First-principles data

According to rev-vdW-DF2, solid Hf(C5Me5)(C6H13N2)(Me)2 (C6H13N2 has SMILES CCN=C(C)[N-]CC) (crystalline molecular solid of P212121 symmetry, 4 formula units per primitive unit cell) has an average hafnium–nitrogen bond length of 2.239 Å, an average hafnium–carbon bond length of 2.435 Å, a closest approach of hydrogen atoms in different molecules of 2.19 Å, a closest intermolecular C···H contact of 2.82 Å and a closest approach of carbon atoms in different molecules of 3.60 Å.